Within optB88-vdW//rev-vdW-DF2, the reaction cyclo[C(O)CCH2CH2CHCCH2CH2]* → cyclo[C(O)CCHCH2CHCCH2CH2]* + H* on Pt(111) (remark: not checked against measurements) is found to have a ΔE_rxn (species adsorbed separately) of -0.39 eV.

The reaction S-S + CH3OH → S-OCH3 + H-S of one molecule with one S-S bond in GeS₂ with an amorphous structure (at one 2.05 Å bond picked as typical, with the attacked S bonded to 1 S and 1 Ge, and the leaving S to 1 S and 1 Ge at an angle of 101° to the bond, with the molecule beside it, before it reacts) was studied in r2SCAN+rVV10 (remark: a learned potential made the glass), where its Bader atomic charge Q of the attacked sulfur centre equals -0.35 e, its Bader effective charge of the departing S atom equals -0.32 e, its Bader charge on the O atom of the molecule equals -1.19 e and its partial charge (Bader) on the transferred H equals 0.61 e.